{"formula": "gas-phase reaction SiH3(NiPr2) → SiH3 + NiPr2", "xc": "a collision-limit estimate on ωB97M(2)//PBE0-D3(BJ)", "remark": "not checked against measurements", "log10 of an upper bound on the high-pressure rate constant in s⁻¹ at 200 °C": -22.1, "log10 of an upper bound on the high-pressure rate constant in s⁻¹ at 300 °C": -14.9, "log10 of an upper bound on the high-pressure rate constant in s⁻¹ at 400 °C": -9.9}
{"formula": "amorphous indium gallium zinc oxide with an atomic ratio of In:Ga:Zn = 2:3:1", "case": "O atom (bonded to 1 In, 2 Ga and 1 Zn at 1.90 to 2.50 Å), quenched structure 1, no defects", "xc": "r²SCAN", "remark": "such values missed their lab check; a learned potential made the glass", "¹⁷O QCC (C_Q) [MHz]": 3.30, "EFG tensor asymmetry": 0.84}
{"formula": "third intermediate in the aqueous cleavage of the Ge-O bond of GeCl3-OGeH3 (a cluster model of GeO2) by H2O2 (keeping its O-O bond)", "case": "3 further explicit waters, etchant at 1 mol/L, associative path; at this point: adduct", "xc": "B3LYP-D4/C-PCM", "Ge–O distance to the leaving group [angstrom]": 1.977}
{"formula": "GaAs", "sg": "F-43m", "case": "ordered alloy with Cd on 1 of 8 Ga sites, cell formula Ga₇CdAs₈, SG F-43m, charge 0, tensile axis [111], other σij = 0", "xc": "r²SCAN", "volume strain εV in tension at ε = 1% [%]": 0.5, "volume strain εV in tension at ε = 2.5% [%]": 1.2, "volume strain εV in tension at ε = 5% [%]": 2.6, "volume strain εV in tension at ε = 7.5% [%]": 4.1, "volume strain εV in tension at ε = 10% [%]": 5.9, "volume strain εV in tension at ε = 12.5% [%]": 7.8}
{"formula": "2H-WS₂", "case": "interstitial B atom (Bᵢ), under the most favourable growth conditions for the dopant, Δμ_B = -0.2 eV relative to the elemental phase", "xc": "r2SCAN+rVV10 with HSE06 band edges", "remark": "a lower state may be missing; not checked against measurements", "E_f(q = +3, EF = E_VBM) [eV]": 3.71, "E_f(q = +2, EF = E_VBM) [eV]": 3.57, "E_f(q = +1, EF = E_VBM) [eV]": 3.56, "E_f(q = 0, EF = E_VBM) [eV]": 3.92, "E_f(q = -1, EF = E_VBM) [eV]": 4.50, "ΔHf (EF = E_VBM + Eg/2) [eV]": 3.71}
{"formula": "dissociation step Zn(C₂H₅)(a) → Zn(a) + C₂H₅(a) on ruthenium (0001)", "xc": "harmonic transition-state theory on optB88-vdW//rev-vdW-DF2", "remark": "the same calculation in rev-vdW-DF2 missed its lab check on barriers", "lg(k_fwd/s⁻¹) at 200 °C": 8.1, "lg(k_fwd/s⁻¹) at 300 °C": 8.8, "lg(k_fwd/s⁻¹) at 400 °C": 9.3, "common logarithm of the rate constant of the back reaction in s⁻¹ per site, at 300 °C and unit coverages": 7.1}
{"formula": "Pt + Hg system (two neutral atoms in free space)", "case": "lowest electronic state obtained, classical binary collision, repulsive part of the potential only, energy in the centre-of-mass frame", "xc": "scalar-relativistic PBE0", "remark": "not checked against measurements", "momentum-transport cross section for collisions at 100 eV [Å²]": 5.96, "momentum-transport cross section for collisions at 300 eV [Å²]": 3.97, "momentum-transport cross section for collisions at 1000 eV [Å²]": 2.34, "momentum-transport cross section for collisions at 3000 eV [Å²]": 1.36}
{"formula": "H interstitial in amorphous InGaZnO₄ (cooling rate 3 K/ps)", "case": "-1 charge state, H–Ga and H–In bond lengths 1.80 and 1.94 Å, shortest H···O distance 2.44 Å", "xc": "r²SCAN", "remark": "a learned potential made the glass; this method's wavenumbers just missed their lab check", "ω_max of H (harmonic) [cm^-1]": 1258, "Bader charge on H [e]": -0.47}
{"formula": "solid Pt(C8H5F3NO)2 (C8H5F3NO has SMILES [O-]C(=Cc1ccccn1)C(F)(F)F)", "case": "molecular solid, P-1, 2 f.u. per primitive cell", "xc": "PBE0-D4//rev-vdW-DF2", "remark": "the same calculation in rev-vdW-DF2 missed its lab check on differences between like compounds", "electronic energy change on sublimation (no vibrational terms) [kJ mol⁻¹]": 141.1, "sublimation enthalpy at 298 K from the static energy with a −2RT correction [kJ mol⁻¹]": 136.2, "D4 term of the sublimation energy excluding zero-point and thermal effects [kJ mol⁻¹]": 158.0}
{"formula": "bare (100)-oriented silicon surface with asymmetric dimers in a primitive (2×2) pattern", "case": "F atom (bonded to S; one of 4 alike) of intact adsorbed SF4, adsorbed at a surface density of 0.85 × 10¹⁴ per cm²", "xc": "r2SCAN ΔSCF on r2SCAN+rVV10 geometries", "remark": "its lab check passed, but had no case like this; at best metastable, as a reacted form is lower", "EB(F 1s) (adsorbate-free surface E_vac = 0, calibrated to one experimental line) [eV]": 689.74}
{"formula": "interstitial H in amorphous In-Zn oxide (In:Zn = 1:2)", "case": "charge +1, as a hydroxyl whose O is bonded to Zn at 2.04 Å, In at 2.16 Å, Zn at 2.20 Å, with the next O 1.98 Å from H", "xc": "r²SCAN", "remark": "a learned potential made the glass; this method's wavenumbers just missed their lab check", "harmonic O-H stretching frequency [cm^-1]": 3564, "oxygen–hydrogen bond length [angstrom]": 0.974, "Bader charge on H [e]": 0.57}
{"formula": "gas-phase dissociative electron attachment e⁻ + Ga(O)Me → GaMe + O⁻", "xc": "PBE0-D3(BJ)//ωB97X-D3(BJ)", "remark": "not checked against measurements", "thermodynamic threshold energy at 0 K [eV]": 2.89}
{"formula": "Mo₃Si", "sg": "Pm-3n", "case": "off-center O on Si's site", "xc": "PBEsol", "remark": "not checked against measurements", "formation energy relative to the most stable O site in the extreme Mo-rich limit, where a native defect has zero formation energy [eV]": 0.00, "formation energy relative to the most stable O site in the extreme Si-rich limit, where a native defect has zero formation energy [eV]": 2.84, "defect formation energy relative to the lowest-energy O site, with chemical potentials halfway between their extremes [eV]": 1.05}
{"formula": "gas-phase dissociation SnMe3(tBu)⁺ → SnMe3⁺ + tBu", "xc": "ωB97M-V//ωB97X-D3(BJ)", "remark": "not checked against measurements", "dissociation energy D_0 [eV]": 1.32}
{"formula": "the gas-phase reaction SiCl3OCH3 → SiCl3OCH2 + H", "xc": "RPBE//PBE0-D3(BJ)", "remark": "not checked against measurements", "ΔrH(298 K) [kJ mol⁻¹]": 385.0}
{"formula": "zircon-type HfSiO₄", "case": "vacancy–H defect pair (V_{O}–Hᵢ), charge -3, C1 symmetry, atom: the defect's H, with 1 Si, 2 Hf and 1 O as neighbours", "xc": "r²SCAN", "largest principal self-force constant with all other atoms frozen [eV/Å²]": 10.6, "on-site IFC (intermediate axis, other atoms fixed) [eV/Å²]": 6.23, "lowest eigenvalue of the single-atom Hessian (all other atoms frozen) [eV/Å²]": 1.37, "harmonic zero-point energy difference (H minus D) [meV]": 65}